DFT results

When KSbTeO$_6$ [No. 74] is calculated with diffusion Monte Carlo on cohesion (with LDA's fixed nodes), the cohesive energy E$_{coh}$ from diffusion quantum Monte Carlo is 3.88 eV per atom.
When the (10-1) surface of AlSiO3(OH) [P21/c] is calculated with r²SCAN+rVV10, the ionization potential (IP) is 7.7 eV.
When LaNiCd [No. 63] is calculated with DFT-r2SCAN, the shear modulus is 20 GPa and the elastic modulus (E) is 54 GPa.
We ran r²SCANh on FeAsS [P21/c] and found that its calculated E$_g$ (direct) is 1.65 eV, its calculated SOC-corrected band gap is 1.37 eV, its calculated density is 6.41 g/cm³ and its formation energy with respect to competing phases is 196 meV per atom. Measurements on it find a band gap of 0.78 eV and a density of 6.189 g/cm³ (arsenopyrite, from unit cell).